First-principles data

| crystal | symmetry | theory | formation energy per atom [eV/atom] | experimental value |
|---|---|---|---|---|
| NaAs | P2_1/c, monoclinic | r²SCAN | -0.52 | NaAs (P212121): formation enthalpy = -96.2 kJ/mol (single crystal, 298.15 K) |
| Th3N4 | R-3m, rhombohedral | HSE06+D3 | -1.79 | formation enthalpy = -310 kcal/mol (298 K) |